crystal & space group & case & method & remark & result \\
\hline
monoclinic HfO2 & P21/c & Mn on Hf's site, charge -1, spin 2, about C1 symmetry, nucleus: O with 1 Mn at 1.88 Å and 2 Hf at 2.05 to 2.12 Å, 1.88 Å from the atom with the most spin & PBEsol on HSE06 geometries & - & isotropic ¹⁷O HFCC 0.62 MHz; uniaxial hyperfine constant b of the oxygen-17 nucleus (A∥ = a + 2b) 2.04 MHz; nuclear quadrupole coupling constant of ¹⁷O -3.10 MHz; spin density integrated over the atom's Voronoi cell 0.040 electrons \\
InGaZnO$_4$ & #10 & O–Sn defect pair (O$_{\mathrm{i}}$–Sn$_{\mathrm{Ga}}$), Ga and Zn ordered in rows, charge 0, spin 1/2, about C1 symmetry, nucleus: O with 1 Ga at 1.84 Å, 2 Zn at 2.14 to 2.15 Å and 1 In at 2.38 Å, with the most spin & DD-PBE0 on HSE06 geometries & this charge is never the stable one & isotropic ¹⁷O HFCC -72.4 MHz; uniaxial hyperfine constant b of the oxygen-17 nucleus (A∥ = a + 2b) -87.2 MHz; nuclear quadrupole coupling constant of ¹⁷O -7.76 MHz; spin density integrated over the atom's Voronoi cell 0.519 electrons \\
alpha-Al$_2$O$_3$ & - & Fe in an interstitial position (Fe$_{\mathrm{i}}$), charge +3, spin 1/2, about Ci symmetry, nucleus: O with 4 Al at 1.85 to 1.97 Å, 3.27 Å from the atom with the most spin, mean of 2 alike & r2SCAN on HSE06 geometries & in a test radical the isotropic part was over 25% off the all-electron value & isotropic ¹⁷O HFCC -1.39 MHz; uniaxial hyperfine constant b of the oxygen-17 nucleus (A∥ = a + 2b) -0.52 MHz \\
alpha-quartz SiO$_2$ & - & N on the O site (N$_{\mathrm{O}}$), charge 0, spin 1/2, about C1 symmetry, nucleus: O with 2 Si at 1.61 Å, 2.66 Å from the atom with the most spin & r2SCAN on HSE06 geometries & in a test radical the isotropic part was over 25% off the all-electron value & isotropic ¹⁷O HFCC -13.8 MHz; uniaxial hyperfine constant b of the oxygen-17 nucleus (A∥ = a + 2b) -5.74 MHz \\
bixbyite In2O3 & Ia-3 & interstitial N, charge +1, spin 1, about C1 symmetry, nucleus: O with 4 In at 2.16 to 2.26 Å, 2.78 Å from the atom with the most spin & HSE06 & - & isotropic ¹⁷O HFCC -6.70 MHz; uniaxial hyperfine constant b of the oxygen-17 nucleus (A∥ = a + 2b) -2.20 MHz; nuclear quadrupole coupling constant of ¹⁷O 2.10 MHz; η 0.39; spin density integrated over the atom's Voronoi cell 0.039 electrons; s contribution to the site's PAW-sphere spin magnetisation 0.002 electrons \\
monoclinic ZrO$_2$ & - & C on the O site (C$_{\mathrm{O}}$), charge +1, spin 1/2, on the O site with 3 Zr at a mean 2.09 Å, about C1 symmetry, nucleus: O with 3 Zr at 2.05 to 2.13 Å, 2.72 Å from the atom with the most spin & r2SCAN on HSE06 geometries & this charge is never the stable one; in a test radical the isotropic part was over 25% off the all-electron value & isotropic ¹⁷O HFCC -14.8 MHz; uniaxial hyperfine constant b of the oxygen-17 nucleus (A∥ = a + 2b) -6.58 MHz \\
sinoite (Si$_2$N$_2$O) & - & N vacancy defect (Vac$_{\mathrm{N}}$), charge 0, spin 1/2, about C1 symmetry, nucleus: O with 2 Si at 1.63 to 1.64 Å, 3.88 Å from the atom with the most spin & r2SCAN on HSE06 geometries & a lower, rearranged state exists; the state is in doubt; in a test radical the isotropic part was over 25% off the all-electron value & isotropic ¹⁷O HFCC -28.7 MHz; uniaxial hyperfine constant b of the oxygen-17 nucleus (A∥ = a + 2b) -2.28 MHz \\
β-Ga$_2$O$_3$ & #12 & N–N defect pair (N$_{\mathrm{O}}$–N$_{\mathrm{O}}$), charge -1, spin 1/2, on the O site with 3 Ga at a mean 1.87 Å and the O site with 3 Ga at a mean 1.87 Å, about C2h symmetry, nucleus: O with 3 Ga at 1.83 to 1.97 Å, 2.95 Å from the atom with the most spin, mean of 4 alike & HSE06 & this charge is never the stable one & isotropic ¹⁷O HFCC -1.04 MHz; uniaxial hyperfine constant b of the oxygen-17 nucleus (A∥ = a + 2b) -1.01 MHz; nuclear quadrupole coupling constant of ¹⁷O 5.08 MHz; η 0.46; spin density integrated over the atom's Voronoi cell 0.004 electrons; net p-electron spin within the atom's projector augmented-wave sphere 0.004 electrons \\